Calculated properties

At the r²SCAN + one-dimensional multiphonon theory with HSE06 coupling level, the complex formed by a carbon substitutional and sodium in an interstitial position in c-Si (spin magnetic moments of 0 and 1 μB in charge states +1 and 0, respectively) (remark: a lower electronic state was found; one charge is never the lowest (negative U); the pair isn't bound at some charges; one vibration describes it poorly; from an extrapolated curve; other routes probably dominate; such values missed their lab check badly, and real capture can be far faster) shows a direct multiphonon electron capture cross-section at 300 K, charge state +1 of 4e-18 cm².
At the r²SCAN + one-dimensional multiphonon theory with HSE06 coupling level, the complex formed by beryllium incorporated on the gallium sublattice and a missing oxygen atom in beta-Ga2O3 (space group No. 12) (6 O around the Ga site (mean 2.00 Å) and 3 Ga around the O site (mean 1.87 Å), M = 1 μ_B for charge 0, 0 μ_B for charge -1, charge 0 in its metastable form) (remark: one charge is never the lowest (negative U); such values missed their lab check badly, and real capture can be far faster) shows a direct multiphonon electron capture cross-section at 300 K, charge state 0 of 1e-13 cm².
At the r²SCAN + one-dimensional multiphonon theory with HSE06 coupling level, the complex formed by titanium incorporated on the silicon sublattice and hydrogen in an interstitial position in β-Si3N4 (net magnetization 1 μB (q = 0), 0 μB (q = -1), metastable geometry for q = -1) (remark: a lower electronic state was found; such values missed their lab check badly, and real capture can be far faster) shows a direct multiphonon electron capture cross-section at 300 K, charge state 0 of 1.2e-14 cm².
At the r²SCAN + one-dimensional multiphonon theory with HSE06 coupling level, tin incorporated on the aluminum sublattice in α-Al2O3 (spin magnetic moments of 0 and 1 μB in charge states +1 and 0, respectively) (remark: one charge is never the lowest (negative U); from an extrapolated curve; near or past the s-wave limit, so it only shows fast capture; such values missed their lab check badly, and real capture can be far faster) shows a direct multiphonon electron capture cross-section at 300 K, charge state +1 of 1.2e-12 cm².
At the HSE06 + one-dimensional multiphonon theory level, interstitial As in zinc-blende GaAs (space group F-43m) (net spin 0 μB at charge +1 and 1 μB at charge 0, in a metastable form at charge +1) (remark: such values missed their lab check badly, and real capture can be far faster) shows a direct nonradiative multiphonon hole capture cross section at T = 300 K, initial charge state 0 of 9.6e-18 cm², a direct nonradiative multiphonon hole capture cross section at T = 150 K, initial charge state 0 of 3.7e-18 cm², a direct nonradiative multiphonon hole capture cross section at T = 450 K, initial charge state 0 of 1.3e-17 cm², a hole capture coefficient Cp at 300 K by direct multiphonon capture, initial charge state 0 of 1.5e-10 cm³/s and an Ea of the hole-capture cross-section σp(T) around 300 K (initial charge state q = 0) of 0.03 eV.
At the HSE06 + one-dimensional multiphonon theory level, the complex formed by germanium incorporated on the gallium sublattice and a missing gallium atom in wurtzite GaN (spin magnetic moments of 2 and 1 μB in charge states 0 and -1, respectively) (remark: from an extrapolated curve; such values missed their lab check badly, and real capture can be far faster) shows a direct multiphonon electron capture cross-section at 300 K, charge state 0 of 1.1e-22 cm², a direct multiphonon electron capture cross-section at 150 K, charge state 0 of 3.2e-23 cm², a direct multiphonon electron capture cross-section at 450 K, charge state 0 of 4.9e-22 cm², a Cn (300 K, direct multiphonon capture, defect charge q = 0 before capture) of 2.7e-15 cm³/s and an Eσ for electron capture near 300 K, initial charge state q = 0 of 0.08 eV.
At the HSE06 + one-dimensional multiphonon theory level, the complex formed by tungsten incorporated on the hafnium sublattice and hydrogen in an interstitial position in HfZrO4 (space group No. 7) (net magnetization 1 μB (q = +2), 2 μB (q = +1), metastable geometry for q = +1) (remark: the pair isn't bound at some charges; other routes probably dominate; such values missed their lab check badly, and real capture can be far faster) shows a direct multiphonon electron capture cross-section at 300 K, charge state +2 of 6.1e-19 cm², a direct multiphonon electron capture cross-section at 150 K, charge state +2 of 3.5e-19 cm², a direct multiphonon electron capture cross-section at 450 K, charge state +2 of 1.8e-18 cm², a Cn (300 K, direct multiphonon capture, defect charge q = +2 before capture) of 5.3e-12 cm³/s and an Eσ for electron capture near 300 K, initial charge state q = +2 of 0.05 eV.
According to HISS + one-dimensional multiphonon theory with HSE06 coupling, Rh on Ge's site in rutile GeO2 (space group P42/mnm) (net spin 2 μB at charge +1 and 1 μB at charge 0) (remark: other routes probably dominate; such values missed their lab check badly, and real capture can be far faster) has a direct nonradiative multiphonon hole capture cross section at T = 300 K, initial charge state 0 of 5.3e-20 cm².
According to DD-r²SCAN + one-dimensional multiphonon theory with HSE06 coupling, the complex formed by nitrogen incorporated on the oxygen sublattice and a missing zinc atom in wurtzite ZnO (space group No. 186) (net magnetization 0 μB (q = +3), 1 μB (q = +2), metastable geometry for q = +2) (remark: it has rearranged away from the named sites; the same atoms are lower as another defect; one charge is never the lowest (negative U); from an extrapolated curve; such values missed their lab check badly, and real capture can be far faster) has a direct multiphonon electron capture cross-section at 300 K, charge state +3 of 2.4e-14 cm².
According to HISS + one-dimensional multiphonon theory with HSE06 coupling, niobium incorporated on the gallium sublattice in cubic GaP (spin magnetic moments of 2 and 1 μB in charge states 0 and -1, respectively) (remark: the spin is unsure; such values missed their lab check badly, and real capture can be far faster) has a direct multiphonon electron capture cross-section at 300 K, charge state 0 of 1.2e-15 cm².
According to HSE06 + one-dimensional multiphonon theory, boron incorporated on the beryllium sublattice in alpha-BeO (spin magnetic moments of 0 and 1 μB in charge states +1 and 0, respectively) (remark: one charge is never the lowest (negative U); one vibration describes it poorly; from an extrapolated curve; other routes probably dominate; such values missed their lab check badly, and real capture can be far faster) has a direct multiphonon electron capture cross-section at 300 K, charge state +1 of 3.7e-19 cm², a direct multiphonon electron capture cross-section at 150 K, charge state +1 of 6.9e-20 cm², a direct multiphonon electron capture cross-section at 450 K, charge state +1 of 5.1e-18 cm², a Cn (300 K, direct multiphonon capture, defect charge q = +1 before capture) of 5.7e-12 cm³/s and an Eσ for electron capture near 300 K, initial charge state q = +1 of 0.15 eV.
At the r²SCAN + one-dimensional multiphonon theory with HSE06 coupling level, the complex formed by niobium incorporated on the hafnium sublattice and silicon incorporated on the hafnium sublattice in monoclinic HfO2 (space group No. 14) (net magnetization 1 μB (q = 0), 2 μB (q = -1), metastable geometry for q = -1) (remark: from an extrapolated curve; such values missed their lab check badly, and real capture can be far faster) shows a direct multiphonon electron capture cross-section at 300 K, charge state 0 of 2e-15 cm².
According to HISS + one-dimensional multiphonon theory with HSE06 coupling, the complex formed by a silicon-on-carbon antisite defect and fluorine in an interstitial position in 4H-SiC (space group No. 186) (at the h site of C, total magnetic moment 1 μ_B for q = 0 and 0 μ_B for q = -1) (remark: one charge is never the lowest (negative U); such values missed their lab check badly, and real capture can be far faster) has a direct multiphonon electron capture cross-section at 300 K, charge state 0 of 1.3e-21 cm².
At the HSE06 + one-dimensional multiphonon theory level, the complex formed by tin incorporated on the gallium sublattice and a missing indium atom in InGaZnO4 (space group No. 10) (ordered-cation cell, In site, coordination number 6 (O), d_avg = 2.19 Å, M = 2 μB (q = +2), M = 1 μB (q = +1)) (remark: the same atoms are lower as another defect; from an extrapolated curve; such values missed their lab check badly, and real capture can be far faster) shows a direct nonradiative multiphonon hole capture cross section at T = 300 K, initial charge state +1 of 1.6e-19 cm², a direct nonradiative multiphonon hole capture cross section at T = 150 K, initial charge state +1 of 1e-20 cm², a direct nonradiative multiphonon hole capture cross section at T = 450 K, initial charge state +1 of 5.8e-19 cm², a hole capture coefficient Cp at 300 K by direct multiphonon capture, initial charge state +1 of 1.3e-12 cm³/s and an Ea of the hole-capture cross-section σp(T) around 300 K (initial charge state q = +1) of 0.09 eV.
At the HSE06 + one-dimensional multiphonon theory level, Sn on Y's site in cubic Y2O3 (space group Ia-3) (on the Y site with 6 O neighbours at a mean 2.28 Å, net spin 0 μB at charge -1 and 1 μB at charge -2) (remark: one charge is never the lowest (negative U); such values missed their lab check badly, and real capture can be far faster) shows a direct multiphonon electron capture cross-section at 300 K, charge state -1 of 1.4e-20 cm², a direct multiphonon electron capture cross-section at 150 K, charge state -1 of 1.8e-23 cm², a direct multiphonon electron capture cross-section at 450 K, charge state -1 of 2.1e-19 cm², a Cn (300 K, direct multiphonon capture, defect charge q = -1 before capture) of 2.3e-13 cm³/s and an Eσ for electron capture near 300 K, initial charge state q = -1 of 0.20 eV.
According to HSE06 + one-dimensional multiphonon theory, the complex formed by carbon incorporated on the oxygen sublattice and a missing oxygen atom in alpha-quartz SiO2 (spin magnetic moments of 1 and 2 μB in charge states +1 and 0, respectively) (remark: the spin is unsure; a lower electronic state was found; the carrier changes its orbital on the way; from an extrapolated curve; such values missed their lab check badly, and real capture can be far faster) has a direct nonradiative multiphonon hole capture cross section at T = 300 K, initial charge state 0 of 6.1e-20 cm², a direct nonradiative multiphonon hole capture cross section at T = 150 K, initial charge state 0 of 3.2e-20 cm², a direct nonradiative multiphonon hole capture cross section at T = 450 K, initial charge state 0 of 1.6e-19 cm², a hole capture coefficient Cp at 300 K by direct multiphonon capture, initial charge state 0 of 3.5e-13 cm³/s and an Ea of the hole-capture cross-section σp(T) around 300 K (initial charge state q = 0) of 0.05 eV.
According to HISS + one-dimensional multiphonon theory with HSE06 coupling, lead incorporated on the magnesium sublattice in MgO (space group No. 225) (spin magnetic moments of 1 and 0 μB in charge states +1 and 0, respectively) (remark: other routes probably dominate; such values missed their lab check badly, and real capture can be far faster) has a direct multiphonon electron capture cross-section at 300 K, charge state +1 of 3e-21 cm².
According to HSE06 + one-dimensional multiphonon theory, Se on O's site in bixbyite In2O3 (space group Ia-3) (net spin 1 μB at charge +5 and 0 μB at charge +4) (remark: it has rearranged away from the named sites; one charge is never the lowest (negative U); an unsure charge correction; from an extrapolated curve; other routes probably dominate; such values missed their lab check badly, and real capture can be far faster) has a direct multiphonon electron capture cross-section at 300 K, charge state +5 of 3.5e-21 cm², a direct multiphonon electron capture cross-section at 150 K, charge state +5 of 1.8e-22 cm², a direct multiphonon electron capture cross-section at 450 K, charge state +5 of 4.7e-20 cm², a Cn (300 K, direct multiphonon capture, defect charge q = +5 before capture) of 8.7e-14 cm³/s and an Eσ for electron capture near 300 K, initial charge state q = +5 of 0.15 eV.
According to r²SCAN + one-dimensional multiphonon theory with HSE06 coupling, carbon incorporated on the oxygen sublattice in hexagonal La2O3 (net magnetization 1 μB (q = +3), 2 μB (q = +2), metastable geometry for q = +2) (remark: one charge is never the lowest (negative U); from an extrapolated curve; near or past the s-wave limit, so it only shows fast capture; such values missed their lab check badly, and real capture can be far faster) has a direct multiphonon electron capture cross-section at 300 K, charge state +3 of 2.5e-13 cm².
At the HSE06 + one-dimensional multiphonon theory level, vanadium incorporated on the tin sublattice in rutile SnO2 (space group No. 136) (spin magnetic moments of 0 and 1 μB in charge states +1 and 0, respectively) (remark: other routes probably dominate; such values missed their lab check badly, and real capture can be far faster) shows a direct nonradiative multiphonon hole capture cross section at T = 300 K, initial charge state 0 of 7.6e-18 cm², a direct nonradiative multiphonon hole capture cross section at T = 150 K, initial charge state 0 of 9.4e-18 cm², a direct nonradiative multiphonon hole capture cross section at T = 450 K, initial charge state 0 of 6.7e-18 cm², a hole capture coefficient Cp at 300 K by direct multiphonon capture, initial charge state 0 of 7.5e-11 cm³/s and an Ea of the hole-capture cross-section σp(T) around 300 K (initial charge state q = 0) of -0.01 eV.
At the HISS + one-dimensional multiphonon theory with HSE06 coupling level, titanium incorporated on the cadmium sublattice in cubic CdTe (spin magnetic moments of 1 and 2 μB in charge states +1 and 0, respectively) (remark: other routes probably dominate; such values missed their lab check badly, and real capture can be far faster) shows a direct nonradiative multiphonon hole capture cross section at T = 300 K, initial charge state 0 of 5e-22 cm².
According to r²SCAN + one-dimensional multiphonon theory with HSE06 coupling, iron incorporated on the titanium sublattice in rutile TiO2 (spin magnetic moments of 3 and 4 μB in charge states +1 and 0, respectively) (remark: one charge is never the lowest (negative U); the spin is unsure; depends on the cell's size; the host also self-traps holes; other routes probably dominate; such values missed their lab check badly, and real capture can be far faster) has a direct nonradiative multiphonon hole capture cross section at T = 300 K, initial charge state 0 of 3e-18 cm².
At the HSE06 + one-dimensional multiphonon theory level, germanium incorporated on the zinc sublattice in zinc-blende ZnTe (spin magnetic moments of 0 and 1 μB in charge states +2 and +1, respectively) (remark: other routes probably dominate; depends on where the coupling is taken; such values missed their lab check badly, and real capture can be far faster) shows a direct nonradiative multiphonon hole capture cross section at T = 300 K, initial charge state +1 of 7e-20 cm², a direct nonradiative multiphonon hole capture cross section at T = 150 K, initial charge state +1 of 8.3e-21 cm², a direct nonradiative multiphonon hole capture cross section at T = 450 K, initial charge state +1 of 1.6e-19 cm², a hole capture coefficient Cp at 300 K by direct multiphonon capture, initial charge state +1 of 9.5e-13 cm³/s and an Ea of the hole-capture cross-section σp(T) around 300 K (initial charge state q = +1) of 0.06 eV.
According to HSE06 + one-dimensional multiphonon theory, hydrogen in an interstitial position in molybdenite (MoS2) (space group No. 194) (spin magnetic moments of 1 and 0 μB in charge states 0 and -1, respectively) (remark: from an extrapolated curve; such values missed their lab check badly, and real capture can be far faster) has a direct multiphonon electron capture cross-section at 300 K, charge state 0 of 6e-16 cm², a direct multiphonon electron capture cross-section at 150 K, charge state 0 of 9.6e-16 cm², a direct multiphonon electron capture cross-section at 450 K, charge state 0 of 4.3e-16 cm², a Cn (300 K, direct multiphonon capture, defect charge q = 0 before capture) of 5.2e-09 cm³/s and an Eσ for electron capture near 300 K, initial charge state q = 0 of -0.02 eV.